DFT results

We ran r2SCAN+rVV10 on Ba<sub>2</sub>InAsS<sub>5</sub> (Cmc2<sub>1</sub>) and found that its avg. Bader vol. (Ba) is 25.7 Å^3, its avg. Bader vol. (As) is 17.3 Å^3, its avg. Bader vol. (In) is 17.9 Å^3 and its avg. Bader vol. (S) is 29.0 Å^3.
When GdN (Fm-3m) is calculated with r²SCAN, the avg. Bader vol. (Gd) is 15.2 Å^3 and the avg. Bader vol. (N) is 15.6 Å^3.
When CaB6O10 (P21/c) is calculated with r²SCAN, the avg. Bader vol. (Ca) is 12.5 Å^3, the avg. Bader vol. (B) is 1.4 Å^3 and the avg. Bader vol. (O) is 15.3 Å^3.
When Sc<sub>3</sub>TiNi<sub>4</sub> intermetallic (P4/mmm) is calculated with r²SCAN, the avg. Bader vol. (Sc) is 10.9 Å^3, the avg. Bader vol. (Ti) is 10.1 Å^3 and the avg. Bader vol. (Ni) is 19.4 Å^3.
When Hf<sub>2</sub>MnZn intermetallic (P4/mmm) is calculated with r²SCAN, the avg. Bader vol. (Hf) is 15.1 Å^3, the avg. Bader vol. (Mn) is 17.7 Å^3 and the avg. Bader vol. (Zn) is 19.0 Å^3.
We ran r²SCAN on Sr<sub>3</sub>IrIn intermetallic (Pmmn) and found that its avg. Bader vol. (Sr) is 25.8 Å^3, its avg. Bader vol. (Ir) is 49.7 Å^3 and its avg. Bader vol. (In) is 51.5 Å^3.
We ran r2SCAN+rVV10 on TlY<sub>2</sub>CuTe<sub>4</sub> (thallium yttrium copper telluride) (Cmcm) and found that its avg. Bader vol. (Tl) is 30.0 Å^3, its avg. Bader vol. (Y) is 16.4 Å^3, its avg. Bader vol. (Cu) is 16.0 Å^3 and its avg. Bader vol. (Te) is 41.3 Å^3.
We ran r²SCAN on MnPdAs<sub>2</sub> (manganese palladium arsenide) (Pmn2<sub>1</sub>) and found that its avg. Bader vol. (Mn) is 11.5 Å^3, its avg. Bader vol. (Pd) is 16.8 Å^3 and its avg. Bader vol. (As) is 20.5 Å^3.
When Ni<sub>4</sub>As (nickel arsenide) (I4/m) is calculated with r²SCAN, the avg. Bader vol. (Ni) is 10.3 Å^3 and the avg. Bader vol. (As) is 13.9 Å^3.
We ran r²SCAN on SrPtIn intermetallic (Pnma) and found that its avg. Bader vol. (Sr) is 18.9 Å^3, its avg. Bader vol. (Pt) is 31.4 Å^3 and its avg. Bader vol. (In) is 23.2 Å^3.
We ran r²SCAN on Y2Mg3Cu2 (C2/m) and found that its avg. Bader vol. (Y) is 18.7 Å^3, its avg. Bader vol. (Mg) is 16.2 Å^3 and its avg. Bader vol. (Cu) is 33.5 Å^3.
We ran r²SCAN on Y<sub>3</sub>Mg<sub>3</sub>PtGe<sub>2</sub> (yttrium magnesium platinum germanide) (P-62m) and found that its avg. Bader vol. (Y) is 17.0 Å^3, its avg. Bader vol. (Mg) is 7.0 Å^3, its avg. Bader vol. (Pt) is 47.8 Å^3 and its avg. Bader vol. (Ge) is 37.4 Å^3.
When Ti<sub>4</sub>AuSiN<sub>2</sub> (P-6m2) is calculated with r²SCAN, the avg. Bader vol. (Ti) is 9.3 Å^3, the avg. Bader vol. (Au) is 22.9 Å^3, the avg. Bader vol. (Si) is 20.0 Å^3 and the avg. Bader vol. (N) is 11.3 Å^3.
We ran r²SCAN on La<sub>3</sub>Mg<sub>3</sub>In<sub>8</sub> intermetallic (Immm) and found that its avg. Bader vol. (La) is 26.3 Å^3, its avg. Bader vol. (Mg) is 10.8 Å^3 and its avg. Bader vol. (In) is 32.1 Å^3.
We ran r²SCAN on Cs<sub>4</sub>Cd<sub>3</sub>F<sub>10</sub> (cesium cadmium fluoride) (I4/mmm) and found that its avg. Bader vol. (Cs) is 33.2 Å^3, its avg. Bader vol. (Cd) is 13.9 Å^3 and its avg. Bader vol. (F) is 15.1 Å^3.
When Sm2O2S (P-3m1) is calculated with r²SCAN, the avg. Bader vol. (Sm) is 16.1 Å^3, the avg. Bader vol. (O) is 14.5 Å^3 and the avg. Bader vol. (S) is 27.5 Å^3.
We ran r²SCAN on Hf<sub>2</sub>Nb<sub>4</sub>C<sub>3</sub>As<sub>3</sub> (C2/c) and found that its avg. Bader vol. (Hf) is 12.1 Å^3, its avg. Bader vol. (Nb) is 12.8 Å^3, its avg. Bader vol. (C) is 12.8 Å^3 and its avg. Bader vol. (As) is 21.2 Å^3.
When Co2NdAs2 (I4/mmm) is calculated with r²SCAN, the avg. Bader vol. (Nd) is 19.0 Å^3, the avg. Bader vol. (Co) is 12.5 Å^3 and the avg. Bader vol. (As) is 19.2 Å^3.
When C<sub>20</sub>H<sub>40</sub>Cl<sub>2</sub>CoN<sub>8</sub>O<sub>6</sub> (P-1) is calculated with r2SCAN+rVV10, the avg. Bader vol. (N) is 12.0 Å^3, the avg. Bader vol. (H) is 5.0 Å^3, the avg. Bader vol. (Co) is 9.4 Å^3, the avg. Bader vol. (C) is 9.2 Å^3, the avg. Bader vol. (O) is 19.5 Å^3 and the avg. Bader vol. (Cl) is 34.7 Å^3.
We ran r²SCAN on Ca<sub>4</sub>IrGa<sub>3</sub> intermetallic (Pmm2) and found that its avg. Bader vol. (Ca) is 15.8 Å^3, its avg. Bader vol. (Ir) is 37.8 Å^3 and its avg. Bader vol. (Ga) is 33.5 Å^3.
When TlBiCdF<sub>6</sub> (thallium bismuth cadmium fluoride) (P-31c) is calculated with r²SCAN, the avg. Bader vol. (Tl) is 32.8 Å^3, the avg. Bader vol. (Bi) is 18.4 Å^3, the avg. Bader vol. (Cd) is 15.0 Å^3 and the avg. Bader vol. (F) is 18.0 Å^3.
We ran r2SCAN+rVV10 on Na2PrSmSe4 (P2/m) and found that its avg. Bader vol. (Na) is 9.7 Å^3, its avg. Bader vol. (Pr) is 20.4 Å^3, its avg. Bader vol. (Sm) is 18.6 Å^3 and its avg. Bader vol. (Se) is 38.9 Å^3.
When Na<sub>2</sub>ZnSe<sub>2</sub> (sodium zinc selenide) (Ibam) is calculated with r²SCAN, the avg. Bader vol. (Na) is 10.2 Å^3, the avg. Bader vol. (Zn) is 13.9 Å^3 and the avg. Bader vol. (Se) is 41.8 Å^3.
We ran r²SCAN on Ta<sub>3</sub>Mn<sub>2</sub>Fe intermetallic (P4/mmm) and found that its avg. Bader vol. (Ta) is 14.5 Å^3, its avg. Bader vol. (Mn) is 13.7 Å^3 and its avg. Bader vol. (Fe) is 14.0 Å^3.